With r²SCAN, we obtain for a Mn₂VTa(331) slab (Fm3̄m, #225) (spin-restricted) a surface energy γ of 3.59 J/m².

Calculations on tetragonal RuTa with G₀W₀@r2SCAN yield an excited-electron lifetime at 2 eV from one-shot GW of 4.2 fs, a hot-electron inelastic mean free path at 2 eV calculated with G0W0 of 2.1 nm, a hot-electron inelastic mean free path at 5 eV calculated with G0W0 of 1.0 nm, an inelastic lifetime τ of 2 eV holes in the G0W0 approximation of 11.1 fs and a G0W0 hole inelastic mean free path at 2 eV of 6.3 nm.

With GGA-PBEsol, we obtain for In₂Ba₆KO₆ (I4/mmm, #139) a bulk elastic modulus of 51 GPa.

With r²SCAN, we obtain for a Nb₄C₃N(100) slab (Pm3̄m, #221) a surface energy γ of 1.49 J/m².

With r²SCAN, we obtain for Ir₃Y₅ (P4/ncc, #130) a mean atomic volume of 23.6 Å³/atom.

Calculations on rock-salt AgCl (Fm-3m) with r²SCAN yield a ρ of 5.58 g/cm^3, a formation energy with respect to competing phases of -51 meV atom⁻¹ and a cohesive energy of 2.73 eV/atom. When it is measured, the density is 5.6 g/cm³ (cerargyrite) and the cohesive energy is 545 kJ/mol (heats of formation).

Calculations on the (101) surface of FeNbO4 (P21212) with r2SCAN+U yield an ionization potential of 7.19 eV.

With r2SCAN+rVV10, we obtain for Ta₅As₄ (I4/m, #87) a ρ of 12.13 g/cm^3, a formation energy with respect to competing phases of 0 meV atom⁻¹, a cohesive energy of 6.60 eV/atom and a Fermi-level density of states of 0.29 per eV per atom.

Calculations on ZnGa2SiSb4 (I-42m) (temperature: 300) with Boltzmann equation in PET-MAD, on a structure that the potential relaxed and DFT didn't yield a Γ_4ph/Γ_total of heat-carrying modes (300 K, BTE, ML potential) of 13.7 %, a phonon mean free path at 50% cumulative lattice thermal conductivity at 300 K (BTE, machine-learning potential) of 876.9 nm, a 300 K lattice thermal conductivity (LTC) along a from the Peierls–Boltzmann equation using a machine-learned potential of 30.51 W/mK, a phononic thermal conductivity κph parallel to the crystallographic b axis at 300 K from the BTE with a machine learning potential (MLP) of 30.51 W/mK and a lattice contribution to the c-axis thermal conductivity at 300 K from Boltzmann transport theory with a machine learning potential (MLP) of 29.69 W/mK.

Calculations on W2Ir3B5 (Amm2) with r2SCAN+rVV10 yield a ΔHf of -0.21 eV/atom.

With r²SCAN, we obtain for SrLaOs2Ir2Si4 (P4mm) a mean atomic volume of 17.8 Å³/atom.

Calculations on SnTiO₄ (Cmmm, #65) with G₀W₀@r2SCAN (with r2SCAN's spin-orbit coupling added) yield a calculated smallest direct gap from G0W0 with spin-orbit coupling of 3.66 eV and a lowest direct bandgap relative to the fundamental bandgap (one-shot GW with spin-orbit interaction) of 0.00 eV.

With r²SCAN, we obtain for WFe7Al18Si4 (R3) a ΔHf of -0.08 eV/atom.

With r²SCAN, we obtain for MgAl2Ti3O10 (Cm) a modulus of rigidity of 88 GPa and a modulus of elasticity in tension of 229 GPa.

Calculations on a GaAuTe₂(110) slab (I4̄2d, #122) with r²SCAN yield an ionization potential of 4.99 eV.

Calculations on Ba3Pd2 (P-3m1) with r²SCAN yield a ΔHf of -0.47 eV/atom.

With r2SCAN+U with independent particles and r2SCAN+U's gap, we obtain for Nb2V4O9 (P-3c1) a spread in the absorption edge across light polarizations of 0.08 eV, an independent-particle electronic dielectric constant of 9.36, an α at λ = 589 nm of 46.61 per μm and a photovoltaic efficiency limit for an absorber thickness of 30 nm of 18.8 %.

With r2SCAN+rVV10, we obtain for a Te₇S₂(201) slab (C2, #5) a surface energy γ of 0.24 J/m².

With r²SCAN, we obtain for anatase TiO2 (I41/amd) an ion-clamped dielectric constant (r²SCAN) of 6.01. When it is measured, the electronic permittivity is 6.25 (anatase, at 600 nm).

With rev-vdW-DF2, we obtain for Mo₈ZrO₂₆ (P1̄, #2) a ΔHf of -2.14 eV/atom.

With r2SCAN+rVV10, we obtain for In₃KSe₄ (I422, #97) a ρ of 5.28 g/cm^3, a formation energy with respect to competing phases of 49 meV atom⁻¹ and a cohesive energy of 3.29 eV/atom.

With r2SCAN+rVV10, we obtain for Au₂AgK₂ (Cmce, #64) a mean atomic volume of 26.9 Å³/atom.

Calculations on Cd₁₇Ge₂Te₁₇ (Pmm2, #25) (gap: HSE06, wavelength: 589, thickness: 500) with r2SCAN+rVV10 yield a calculated EP at the smallest direct gap of 1.00 eV.

With r²SCAN, we obtain for Bi₂Ba₃TeO₉ (P3̄c1, #165) a ρ of 7.39 g/cm^3, a formation energy with respect to competing phases of -4 meV atom⁻¹ and a cohesive energy of 4.67 eV/atom.

Calculations on Li5Ge4 (Amm2) with GGA-PBEsol yield a ρ of 3.84 g/cm^3 and a Fermi-level density of states of 0.30 per eV per atom.

With r²SCAN, we obtain for Cu4Te5Se (Pmmn) a lowest principal value of ρe-ph at 300 K from the r2SCAN functional of 55.67 μΩ-cm.

With Boltzmann equation in PET-MAD, on a structure that the potential relaxed and DFT didn't, we obtain for Pb₃TeO₆ (R3̄, #148) (temperature: 300) a MLIP-BTE average phonon linewidth normalized by frequency at 300 K of 10.20 %.

Calculations on an InGeTe₂(100) slab (P2₁/c, #14) with r2SCAN+rVV10 yield a surface energy γ of 0.22 J/m².

With r2SCAN+rVV10, we obtain for the (01-12) surface of CsHg3Cd3GeAs3Se12 (R3) (remark: may be polar) a surface energy γ of 0.53 J/m².

Calculations on SiAs₂O₇ (P6₃/m, #176) with HSE06 yield a ΔHf of -1.62 eV/atom.

With r2SCAN+U, we obtain for MoCu₂O₄ (C2/c, #15) (temperature: 300) a r²SCAN+U Boltzmann transport lattice thermal conductivity κ_lat along [001] at 300 K of 2.27 W/mK.

With HSE06, we obtain for Cd₄MgCeBa₃LiAs₇ (R3m, #160) a κph at 300 K along the most thermally conductive direction, from the BTE at the HSE06 level of 3.10 W/mK.